Relaxed structures from a DFT study of these cases:
- the Ru-F pair (Ru on Mo's site and F off-centre on a vacant Mo site) in Mo (Im-3m); 108-site supercell
- Ru on Mo's site in Mo (Im-3m); 108-site supercell
- F off-centre on a vacant Mo site in Mo (Im-3m); 108-site supercell

They can include metastable forms, forms that only their symmetry keeps from distorting, and reference structures, such as a clean host or a free molecule. Many lattices were held, and may come from another functional. Learned potentials proposed many of the starting structures, and made any amorphous part.

A supercell with Ru in place of Mo and F in place of Mo (1 F, 106 Mo and 1 Ru atoms), relaxed in r2SCAN:
108
Lattice="0 -9.4647 -9.4647 9.4647 -9.4647 0 -9.4647 -9.4647 0" pbc="T T T"
F -4.203 -22.103 -9.446
Ru -1.575 -23.681 -7.868
Mo 1.551 -23.662 -7.887
Mo -1.591 -20.539 -7.887
Mo 1.57 -20.512 -7.889
Mo 4.731 -20.509 -7.888
Mo -1.573 -17.354 -7.884
Mo 1.578 -17.352 -7.89
Mo 4.734 -17.356 -7.888
Mo -7.89 -17.348 -7.891
Mo -4.733 -17.342 -7.886
Mo 7.893 -17.337 -7.882
Mo -4.743 -14.195 -7.889
Mo -1.575 -14.198 -7.887
Mo 1.595 -14.195 -7.889
Mo -1.575 -11.034 -7.886
Mo 1.585 -11.045 -7.889
Mo -4.697 -20.468 -7.838
Mo 4.811 -14.235 -7.85
Mo -0.018 -25.226 -6.323
Mo -3.136 -22.078 -6.294
Mo -0.002 -22.067 -6.312
Mo 3.147 -22.084 -6.312
Mo -6.299 -18.936 -6.318
Mo -3.16 -18.935 -6.315
Mo -0.018 -18.939 -6.323
Mo 3.142 -18.923 -6.304
Mo 6.306 -18.924 -6.308
Mo -6.326 -15.779 -6.305
Mo -3.159 -15.776 -6.308
Mo 0.006 -15.783 -6.302
Mo 3.168 -15.765 -6.319
Mo 6.285 -15.773 -6.311
Mo -3.157 -12.62 -6.312
Mo 0 -12.619 -6.311
Mo 3.165 -12.621 -6.309
Mo 0.005 -9.452 -6.301
Mo -1.575 -20.507 -4.729
Mo 1.582 -20.507 -4.728
Mo -4.724 -17.352 -4.732
Mo -1.572 -17.352 -4.733
Mo 1.579 -17.352 -4.732
Mo 4.737 -17.358 -4.727
Mo -7.89 -14.193 -4.737
Mo -4.733 -14.198 -4.742
Mo -1.573 -14.2 -4.731
Mo 1.578 -14.194 -4.732
Mo 4.734 -14.196 -4.728
Mo 7.893 -14.202 -4.747
Mo -4.733 -11.044 -4.741
Mo -1.573 -11.041 -4.738
Mo 1.578 -11.047 -4.731
Mo 4.729 -11.041 -4.719
Mo -1.571 -7.886 -4.734
Mo 1.581 -7.891 -4.729
Mo -0.001 -22.084 -3.158
Mo 0.005 -18.919 -3.165
Mo 3.142 -15.78 -3.161
Mo 6.306 -15.776 -3.16
Mo -6.302 -12.619 -3.158
Mo -3.135 -12.619 -3.164
Mo 3.149 -12.619 -3.154
Mo 6.307 -12.619 -3.155
Mo -3.161 -9.469 -3.151
Mo 3.141 -9.458 -3.162
Mo 6.305 -9.463 -3.157
Mo 0.005 -6.318 -3.168
Mo -6.299 -15.766 -3.148
Mo -3.16 -15.77 -3.149
Mo -0.018 -15.761 -3.145
Mo -0.006 -12.62 -3.149
Mo -6.298 -9.474 -3.146
Mo -0.017 -9.473 -3.146
Mo -1.575 -17.355 -1.577
Mo 1.582 -17.357 -1.577
Mo -4.697 -14.246 -1.616
Mo 1.57 -14.195 -1.573
Mo 4.731 -14.197 -1.576
Mo -7.879 -11.046 -1.574
Mo -4.694 -11.006 -1.613
Mo -1.577 -11.045 -1.574
Mo 1.577 -11.042 -1.578
Mo 4.731 -11.045 -1.575
Mo 7.891 -11.042 -1.577
Mo -4.733 -7.879 -1.576
Mo -1.573 -7.882 -1.578
Mo 1.578 -7.888 -1.573
Mo 4.729 -7.901 -1.579
Mo -1.575 -4.734 -1.586
Mo 1.585 -4.731 -1.575
Mo -1.591 -14.197 -1.545
Mo -0.001 -18.927 0
Mo -3.136 -15.791 -0.007
Mo -0.002 -15.772 -0.017
Mo 3.147 -15.772 -0.001
Mo -0.044 -12.616 -0.004
Mo 3.139 -12.62 0
Mo 6.302 -12.62 0
Mo -6.302 -9.461 -0.001
Mo -3.135 -9.456 -0.001
Mo -0.006 -9.471 0.001
Mo 3.149 -9.466 0
Mo 6.307 -9.465 0
Mo -3.157 -6.307 0.001
Mo 0 -6.309 -0.001
Mo 3.165 -6.311 0.001
Mo -0.017 -3.155 0
Mo 3.078 -3.154 -0.001

A supercell with Ru in place of Mo and F in place of Mo (1 F, 106 Mo and 1 Ru atoms), relaxed in r2SCAN:
108
Lattice="0 -9.4647 -9.4647 9.4647 -9.4647 0 -9.4647 -9.4647 0" pbc="T T T"
Mo 3.153 -22.084 -9.463
Mo -6.311 -18.929 -9.463
Mo -0.006 -18.934 -9.458
Mo 3.152 -18.927 -9.461
Mo 6.31 -18.927 -9.463
Mo -6.313 -15.774 -9.463
Mo -3.154 -15.77 -9.463
Mo 0.001 -15.775 -9.459
Mo 3.16 -15.768 -9.458
Mo -3.157 -12.618 -9.461
Mo -0.005 -12.62 -9.463
Mo 0 -9.462 -9.463
F -3.281 -21.959 -8.418
Mo 1.578 -23.667 -7.883
Mo -4.783 -20.456 -7.938
Mo -1.541 -20.523 -7.924
Mo 1.578 -20.511 -7.886
Mo 4.735 -20.51 -7.887
Mo -7.889 -17.35 -7.895
Mo -1.576 -17.352 -7.885
Mo 1.579 -17.353 -7.894
Mo 4.736 -17.353 -7.886
Mo 7.893 -17.352 -7.883
Mo -4.734 -17.345 -7.884
Mo -4.736 -14.197 -7.885
Mo -1.578 -14.196 -7.884
Mo 1.577 -14.198 -7.885
Mo 4.748 -14.233 -7.924
Mo -1.578 -11.039 -7.885
Mo 1.57 -11.041 -7.884
Ru -1.443 -23.796 -7.828
Mo -0.001 -22.068 -6.319
Mo -6.311 -18.928 -6.317
Mo -3.154 -18.926 -6.322
Mo -0.008 -18.936 -6.322
Mo 3.149 -18.924 -6.299
Mo -6.313 -15.779 -6.297
Mo -3.154 -15.772 -6.305
Mo 0.005 -15.78 -6.296
Mo 3.161 -15.766 -6.322
Mo 6.293 -15.774 -6.319
Mo -6.312 -12.618 -6.307
Mo -3.155 -12.62 -6.297
Mo -0.002 -12.621 -6.305
Mo 3.152 -12.621 -6.322
Mo 6.301 -12.611 -6.254
Mo -3.156 -9.463 -6.307
Mo 0.004 -9.462 -6.297
Mo 0.008 -6.318 -6.305
Mo 7.889 -14.199 -4.755
Mo -1.578 -20.513 -4.747
Mo 1.587 -20.509 -4.728
Mo -4.724 -17.354 -4.73
Mo -1.58 -17.354 -4.73
Mo 1.578 -17.352 -4.735
Mo 4.734 -17.361 -4.728
Mo -7.886 -14.197 -4.735
Mo -4.727 -14.199 -4.728
Mo -1.576 -14.198 -4.717
Mo 1.579 -14.195 -4.73
Mo 4.738 -14.196 -4.747
Mo 1.579 -11.05 -4.73
Mo -4.728 -11.046 -4.732
Mo -1.576 -11.047 -4.728
Mo 4.736 -11.046 -4.749
Mo -1.577 -7.888 -4.735
Mo 1.588 -7.898 -4.724
Mo -0.002 -22.083 -3.16
Mo 0.008 -18.921 -3.162
Mo 3.146 -15.782 -3.162
Mo 6.309 -15.772 -3.16
Mo -6.307 -12.618 -3.154
Mo 3.155 -12.618 -3.156
Mo 6.31 -12.62 -3.151
Mo -3.157 -9.468 -3.154
Mo 3.144 -9.454 -3.159
Mo 6.309 -9.465 -3.156
Mo 0.011 -6.32 -3.16
Mo -6.297 -15.763 -3.139
Mo -3.153 -15.769 -3.145
Mo -0.012 -15.762 -3.137
Mo -3.155 -12.62 -3.108
Mo -0.006 -12.621 -3.145
Mo -6.298 -9.476 -3.142
Mo -0.011 -9.477 -3.139
Mo -1.578 -17.354 -1.575
Mo 1.583 -17.358 -1.589
Mo -4.731 -14.201 -1.564
Mo 1.58 -14.197 -1.575
Mo 4.735 -14.198 -1.58
Mo -7.896 -11.042 -1.583
Mo -4.733 -11.041 -1.569
Mo -1.573 -11.044 -1.564
Mo 1.585 -11.042 -1.579
Mo 4.732 -11.042 -1.582
Mo 7.888 -11.045 -1.58
Mo -4.732 -7.878 -1.583
Mo -1.572 -7.882 -1.581
Mo 1.58 -7.89 -1.579
Mo 4.733 -7.894 -1.579
Mo -1.576 -4.734 -1.588
Mo 1.572 -4.738 -1.581
Mo -1.581 -14.194 -1.523
Mo -3.159 -15.771 -0.016
Mo 0.004 -15.778 -0.023
Mo -6.332 -12.622 -0.028
Mo -0.003 -12.615 -0.016
Mo -3.152 -9.442 -0.028

A supercell with Ru in place of Mo and F in place of Mo (1 F, 106 Mo and 1 Ru atoms), relaxed in r2SCAN:
108
Lattice="0 -9.4647 -9.4647 9.4647 -9.4647 0 -9.4647 -9.4647 0" pbc="T T T"
Mo -3.156 -18.923 -9.463
Mo 0.004 -18.926 -9.462
Mo 6.309 -18.935 -9.463
Mo 0.004 -15.776 -9.462
Mo 0.004 -12.618 -9.462
Mo 0.004 -9.468 -9.462
Mo -3.113 -22.036 -9.437
Mo 6.352 -15.822 -9.437
Ru -1.551 -23.662 -7.859
Mo 1.543 -23.662 -7.887
Mo -4.716 -20.518 -7.895
Mo -1.583 -20.537 -7.89
Mo 1.554 -20.525 -7.901
Mo 4.719 -20.501 -7.881
Mo -4.745 -17.358 -7.881
Mo -1.581 -17.363 -7.886
Mo 1.585 -17.362 -7.878
Mo -7.91 -17.334 -7.901
Mo 4.748 -17.34 -7.895
Mo 7.881 -17.322 -7.89
Mo -4.748 -14.197 -7.89
Mo -1.58 -14.197 -7.891
Mo 1.587 -14.197 -7.889
Mo 4.769 -14.197 -7.885
Mo -1.581 -11.031 -7.886
Mo 1.585 -11.032 -7.878
Mo 0.01 -22.074 -6.291
Mo -3.146 -18.931 -6.31
Mo 0.005 -18.93 -6.31
Mo 3.156 -18.928 -6.31
Mo -6.312 -15.77 -6.311
Mo -3.156 -15.774 -6.32
Mo 0.003 -15.776 -6.317
Mo 3.157 -15.77 -6.31
Mo 6.301 -15.781 -6.294
Mo -6.312 -12.624 -6.311
Mo -3.156 -12.62 -6.32
Mo 0.003 -12.618 -6.317
Mo 3.157 -12.624 -6.31
Mo 6.301 -12.613 -6.294
Mo -3.146 -9.463 -6.31
Mo 0.005 -9.464 -6.31
Mo 3.156 -9.466 -6.31
Mo 0.01 -6.32 -6.291
Mo -1.58 -20.509 -4.738
Mo 1.587 -20.495 -4.739
Mo 4.717 -17.36 -4.735
Mo -4.719 -17.343 -4.723
Mo -1.582 -17.348 -4.728
Mo 1.562 -17.341 -4.722
Mo -7.891 -14.197 -4.735
Mo -4.724 -14.197 -4.733
Mo -1.56 -14.197 -4.743
Mo 1.573 -14.197 -4.729
Mo 4.731 -14.197 -4.735
Mo 7.885 -14.197 -4.749
Mo -4.719 -11.051 -4.723
Mo 1.562 -11.053 -4.722
Mo -1.582 -11.046 -4.728
Mo 4.717 -11.034 -4.735
Mo -1.58 -7.885 -4.738
Mo 1.587 -7.899 -4.739
Mo 0.004 -18.938 -3.157
Mo -6.301 -15.772 -3.151
Mo -3.125 -15.815 -3.191
Mo -0.01 -15.777 -3.154
Mo 3.152 -15.772 -3.153
Mo 6.308 -15.773 -3.154
Mo -9.461 -12.619 -3.155
Mo -6.301 -12.622 -3.151
Mo -3.125 -12.579 -3.191
Mo -0.01 -12.617 -3.154
Mo 3.152 -12.622 -3.153
Mo 6.308 -12.621 -3.154
Mo -3.155 -9.453 -3.155
Mo 0.004 -9.456 -3.157
Mo 6.309 -9.477 -3.155
Mo 0.004 -6.31 -3.155
Mo -6.31 -9.463 -3.15
Mo 3.155 -9.466 -3.15
Mo -1.555 -17.365 -1.578
Mo 1.577 -17.351 -1.579
Mo -4.8 -14.197 -1.572
Mo 1.529 -14.197 -1.574
Mo 4.719 -14.197 -1.577
Mo -7.886 -11.043 -1.577
Mo -4.726 -11.036 -1.579
Mo -1.555 -11.029 -1.578
Mo 1.577 -11.043 -1.579
Mo 4.728 -11.045 -1.577
Mo 7.885 -11.046 -1.577
Mo -4.737 -7.885 -1.577
Mo -1.58 -7.883 -1.577
Mo 1.579 -7.886 -1.577
Mo 4.739 -7.893 -1.579
Mo -1.584 -4.732 -1.584
Mo 1.567 -4.732 -1.577
F -2.607 -14.197 -1.517
Mo -0.018 -15.776 -0.007
Mo 3.145 -15.772 0
Mo -6.294 -12.621 0
Mo -0.018 -12.618 -0.007
Mo 3.145 -12.622 0
Mo -6.309 -9.463 -0.002
Mo 3.156 -9.466 -0.002
Mo -3.158 -6.309 0
Mo 3.17 -6.308 0
Mo -3.158 -3.156 0

A supercell with Ru in place of Mo and F in place of Mo (1 F, 106 Mo and 1 Ru atoms), relaxed in r2SCAN:
108
Lattice="0 -9.4647 -9.4647 9.4647 -9.4647 0 -9.4647 -9.4647 0" pbc="T T T"
Mo 3.154 -22.086 -9.463
Mo 3.153 -18.928 -9.464
Mo -6.31 -15.776 -9.463
Mo -3.155 -15.775 -9.463
Mo 0 -15.774 -9.459
Mo 3.16 -15.767 -9.462
Mo -3.155 -12.622 -9.462
Ru -1.586 -23.654 -7.887
Mo 1.545 -23.664 -7.887
F -4.706 -21.583 -7.887
Mo -1.562 -20.511 -7.887
Mo 1.575 -20.513 -7.887
Mo 4.732 -20.516 -7.887
Mo -7.888 -17.353 -7.887
Mo -4.731 -17.392 -7.887
Mo -1.582 -17.366 -7.887
Mo 1.578 -17.351 -7.887
Mo 4.736 -17.368 -7.887
Mo 7.885 -17.324 -7.887
Mo 4.761 -14.287 -7.887
Mo -4.742 -14.21 -7.887
Mo -1.579 -14.202 -7.887
Mo 1.585 -14.187 -7.887
Mo -1.58 -11.036 -7.887
Mo 1.566 -11.024 -7.887
Mo 0.017 -22.078 -6.302
Mo -3.153 -18.942 -6.309
Mo 0.006 -18.928 -6.308
Mo 3.153 -18.928 -6.311
Mo 6.311 -18.925 -6.309
Mo -6.31 -15.776 -6.311
Mo -3.155 -15.775 -6.311
Mo 0 -15.774 -6.315
Mo 3.16 -15.767 -6.312
Mo 6.3 -15.772 -6.305
Mo -6.31 -12.622 -6.312
Mo -3.155 -12.622 -6.312
Mo -0.009 -12.622 -6.31
Mo 3.122 -12.584 -6.269
Mo -0.008 -9.46 -6.309
Mo 3.152 -9.473 -6.31
Mo 0.009 -6.319 -6.307
Mo -3.124 -22.035 -6.239
Mo 7.88 -14.185 -4.772
Mo -1.582 -20.516 -4.738
Mo 1.577 -20.508 -4.728
Mo -4.734 -17.356 -4.735
Mo -1.589 -17.368 -4.744
Mo 4.729 -17.356 -4.731
Mo 1.567 -17.345 -4.722
Mo -7.897 -14.211 -4.729
Mo -4.732 -14.202 -4.734
Mo -1.57 -14.21 -4.717
Mo 1.587 -14.184 -4.742
Mo 4.737 -14.19 -4.733
Mo -4.733 -11.044 -4.737
Mo -1.575 -11.047 -4.73
Mo 1.582 -11.047 -4.736
Mo 4.729 -11.017 -4.715
Mo -1.568 -7.878 -4.726
Mo 1.591 -7.907 -4.742
Mo 0 -22.077 -3.156
Mo 0 -18.924 -3.154
Mo 3.153 -18.926 -3.163
Mo -6.306 -15.773 -3.156
Mo -3.158 -15.774 -3.153
Mo 0 -15.774 -3.155
Mo 3.159 -15.773 -3.154
Mo 6.307 -15.774 -3.156
Mo -6.31 -12.622 -3.166
Mo -3.154 -12.621 -3.166
Mo 0 -12.613 -3.153
Mo -3.151 -9.461 -3.163
Mo 0 -9.459 -3.155
Mo 0 -6.309 -3.155
Mo 3.155 -12.622 -3.144
Mo 6.311 -12.621 -3.144
Mo 3.153 -9.461 -3.147
Mo 6.314 -9.461 -3.147
Mo 1.591 -17.371 -1.568
Mo -1.568 -17.343 -1.583
Mo -4.728 -14.19 -1.577
Mo 1.568 -14.211 -1.581
Mo 4.733 -14.202 -1.576
Mo -1.582 -11.051 -1.571
Mo -7.883 -11.047 -1.573
Mo -4.736 -11.017 -1.595
Mo 1.577 -11.044 -1.581
Mo 4.732 -11.044 -1.573
Mo 7.89 -11.047 -1.58
Mo -4.734 -7.891 -1.575
Mo -1.589 -7.903 -1.566
Mo 1.567 -7.881 -1.588
Mo 4.729 -7.891 -1.579
Mo -1.57 -4.745 -1.593
Mo 1.587 -4.72 -1.568
Mo -1.585 -14.185 -1.537
Mo -3.124 -12.57 -0.071
Mo 0.009 -15.784 -0.003
Mo -6.343 -12.584 -0.04
Mo 0.017 -12.614 -0.008
Mo -6.313 -9.473 0
Mo -3.153 -9.478 -0.001
Mo 0.006 -9.463 -0.002
Mo 6.311 -9.46 0
Mo 9.457 -9.46 -0.001
Mo 6.3 -6.307 -0.005
Mo -0.009 -3.157 0

A supercell with Ru in place of Mo and F in place of Mo (1 F, 106 Mo and 1 Ru atoms), relaxed in r2SCAN:
108
Lattice="0 -9.4647 -9.4647 9.4647 -9.4647 0 -9.4647 -9.4647 0" pbc="T T T"
Mo 0.013 -25.237 -9.462
Mo 0.013 -22.087 -9.462
Mo 6.303 -22.086 -9.463
Mo -3.154 -18.932 -9.459
Mo 6.311 -18.926 -9.459
Mo -3.162 -15.772 -9.463
Mo 3.156 -15.773 -9.463
Mo 3.156 -12.621 -9.463
Ru -1.528 -23.662 -7.887
F 2.625 -23.662 -7.887
Mo -4.724 -20.512 -7.887
Mo -1.574 -20.537 -7.887
Mo 1.553 -20.497 -7.887
Mo 4.725 -20.505 -7.887
Mo -7.911 -17.362 -7.887
Mo -4.74 -17.354 -7.887
Mo -1.576 -17.361 -7.887
Mo 1.58 -17.35 -7.887
Mo 4.741 -17.347 -7.887
Mo 7.891 -17.321 -7.887
Mo -4.651 -14.197 -7.887
Mo -1.559 -14.197 -7.887
Mo 1.593 -14.197 -7.887
Mo 4.765 -14.197 -7.887
Mo -1.576 -11.033 -7.887
Mo 1.58 -11.044 -7.887
Mo 0.013 -22.087 -6.312
Mo 3.118 -22.044 -6.27
Mo -3.154 -18.932 -6.315
Mo -0.004 -18.928 -6.307
Mo 3.156 -18.919 -6.31
Mo 6.311 -18.926 -6.315
Mo -9.451 -15.772 -6.312
Mo -6.347 -15.815 -6.27
Mo -3.162 -15.772 -6.312
Mo -0.004 -15.776 -6.308
Mo 3.156 -15.773 -6.311
Mo 6.301 -15.78 -6.304
Mo -3.162 -12.622 -6.312
Mo -0.004 -12.618 -6.308
Mo 3.156 -12.621 -6.311
Mo 6.301 -12.614 -6.304
Mo -0.004 -9.467 -6.307
Mo 3.156 -9.475 -6.31
Mo 7.891 -14.197 -4.763
Mo -1.557 -20.524 -4.75
Mo 1.587 -20.508 -4.734
Mo -1.583 -17.362 -4.722
Mo 1.582 -17.354 -4.73
Mo 4.744 -17.36 -4.724
Mo -4.742 -17.345 -4.74
Mo -7.911 -14.197 -4.723
Mo -4.74 -14.197 -4.73
Mo -1.576 -14.197 -4.723
Mo 1.58 -14.197 -4.734
Mo 4.741 -14.197 -4.738
Mo -4.742 -11.049 -4.74
Mo -1.583 -11.032 -4.722
Mo 1.582 -11.04 -4.73
Mo 4.744 -11.034 -4.724
Mo -1.557 -7.87 -4.75
Mo 1.587 -7.886 -4.734
Mo -0.006 -18.929 -3.155
Mo 3.147 -18.929 -3.155
Mo -3.154 -15.769 -3.152
Mo -0.004 -15.777 -3.157
Mo 3.156 -15.774 -3.165
Mo 6.311 -15.769 -3.158
Mo -3.154 -12.625 -3.152
Mo -0.004 -12.617 -3.157
Mo 3.156 -12.62 -3.165
Mo 6.311 -12.625 -3.158
Mo 9.461 -12.617 -3.153
Mo -3.156 -9.465 -3.155
Mo -0.006 -9.465 -3.155
Mo 3.147 -9.465 -3.155
Mo 6.309 -9.465 -3.155
Mo -0.004 -6.313 -3.153
Mo -6.308 -12.62 -3.145
Mo 3.156 -6.309 -3.145
Mo 1.587 -17.351 -1.576
Mo -1.557 -17.335 -1.56
Mo -4.724 -14.197 -1.572
Mo 1.553 -14.197 -1.587
Mo 4.725 -14.197 -1.579
Mo -1.557 -11.06 -1.56
Mo -7.883 -11.04 -1.58
Mo -4.72 -11.034 -1.586
Mo 1.587 -11.043 -1.576
Mo 4.723 -11.049 -1.57
Mo 7.882 -11.032 -1.588
Mo -4.742 -7.88 -1.57
Mo -1.583 -7.898 -1.588
Mo 1.582 -7.89 -1.58
Mo 4.744 -7.895 -1.586
Mo -1.576 -4.732 -1.586
Mo 1.58 -4.732 -1.576
Mo -1.574 -14.197 -1.547
Mo 3.118 -15.815 -0.04
Mo -3.164 -12.614 -0.005
Mo 3.118 -12.579 -0.04
Mo -6.308 -9.475 0
Mo -0.004 -9.463 -0.003
Mo 3.156 -9.455 0
Mo 9.461 -9.467 -0.003
Mo -0.004 -6.312 -0.002
Mo 6.301 -6.315 -0.005
Mo -0.004 -3.153 -0.002

A supercell with Ru in place of Mo and F in place of Mo (1 F, 106 Mo and 1 Ru atoms), relaxed in r2SCAN:
108
Lattice="0 -9.4647 -9.4647 9.4647 -9.4647 0 -9.4647 -9.4647 0" pbc="T T T"
Mo 3.153 -22.083 -9.463
Mo -3.164 -18.919 -9.458
Mo 0.001 -18.932 -9.463
Mo 3.166 -18.919 -9.457
Mo -6.3 -15.784 -9.458
Ru -1.579 -23.664 -7.89
Mo 1.546 -23.66 -7.882
Mo -4.729 -20.516 -7.887
Mo -1.576 -20.539 -7.882
Mo 1.571 -20.513 -7.874
Mo 4.733 -20.511 -7.887
Mo -4.731 -17.351 -7.887
Mo -1.574 -17.361 -7.887
Mo 1.573 -17.352 -7.887
Mo -7.896 -17.349 -7.887
Mo 4.735 -17.35 -7.888
Mo 7.891 -17.324 -7.887
Mo -4.741 -14.194 -7.887
Mo -1.576 -14.196 -7.89
Mo 1.585 -14.196 -7.89
Mo 4.76 -14.193 -7.887
Mo -1.576 -11.035 -7.89
Mo 1.576 -11.043 -7.889
Mo 0.014 -22.07 -6.385
Mo -6.303 -18.922 -6.323
Mo -3.145 -18.94 -6.297
Mo 0 -18.929 -6.3
Mo 3.149 -18.935 -6.299
Mo 6.304 -18.919 -6.323
Mo -6.321 -15.765 -6.297
Mo -3.161 -15.78 -6.324
Mo 0.001 -15.772 -6.315
Mo 3.165 -15.78 -6.323
Mo 6.317 -15.767 -6.288
Mo -6.309 -12.62 -6.3
Mo -3.152 -12.619 -6.315
Mo 0 -12.619 -6.323
Mo 3.156 -12.619 -6.315
Mo 6.304 -12.613 -6.294
Mo 0 -9.463 -6.315
Mo 0.007 -6.316 -6.294
Mo -1.62 -20.477 -4.701
Mo 1.616 -20.469 -4.691
Mo -4.732 -17.352 -4.725
Mo 4.73 -17.354 -4.722
Mo -1.578 -17.343 -4.734
Mo 1.579 -17.345 -4.734
Mo -7.857 -14.24 -4.701
Mo -4.724 -14.197 -4.734
Mo -1.576 -14.196 -4.726
Mo 1.576 -14.197 -4.734
Mo 4.722 -14.196 -4.737
Mo 7.837 -14.247 -4.737
Mo -4.725 -11.04 -4.734
Mo -1.577 -11.044 -4.734
Mo 1.576 -11.043 -4.733
Mo 4.721 -11.038 -4.732
Mo -1.577 -7.897 -4.737
Mo 1.581 -7.899 -4.732
F 0.032 -22.052 -4.204
Mo -3.149 -18.935 -3.16
Mo 3.15 -18.934 -3.158
Mo -6.316 -15.769 -3.16
Mo -3.157 -15.776 -3.156
Mo -0.001 -15.77 -3.156
Mo 3.156 -15.775 -3.158
Mo 6.314 -15.771 -3.16
Mo -3.151 -12.62 -3.156
Mo 0 -12.619 -3.16
Mo 3.152 -12.62 -3.157
Mo -3.155 -9.463 -3.158
Mo 0 -9.468 -3.157
Mo 3.157 -9.462 -3.158
Mo -0.002 -18.911 -3.131
Mo -6.291 -12.621 -3.131
Mo 6.298 -12.623 -3.138
Mo -0.003 -6.322 -3.138
Mo -1.581 -17.34 -1.57
Mo 1.582 -17.346 -1.576
Mo -4.721 -14.201 -1.57
Mo 1.574 -14.199 -1.572
Mo 4.726 -14.199 -1.574
Mo -7.884 -11.039 -1.587
Mo -4.727 -11.038 -1.576
Mo -1.579 -11.045 -1.572
Mo 1.58 -11.039 -1.576
Mo 4.724 -11.041 -1.574
Mo 7.885 -11.041 -1.586
Mo -4.732 -7.887 -1.574
Mo -1.58 -7.894 -1.574
Mo 1.579 -7.895 -1.574
Mo 4.729 -7.891 -1.576
Mo -1.577 -4.732 -1.597
Mo 1.579 -4.735 -1.586
Mo -1.578 -14.198 -1.546
Mo 0.009 -15.782 -0.01
Mo -3.162 -12.61 -0.01
Mo 0.008 -12.611 -0.024
Mo -6.321 -9.476 -0.014
Mo 6.322 -9.475 -0.016
Mo -3.141 -6.296 -0.017
Mo 0 -6.305 -0.004
Mo 3.144 -6.298 -0.016
Mo 6.291 -6.329 -0.001
Mo -3.15 -3.155 -0.004
Mo 0 -3.155 -0.042
Mo 3.153 -3.155 -0.003
Mo 0 -0.002 -0.003
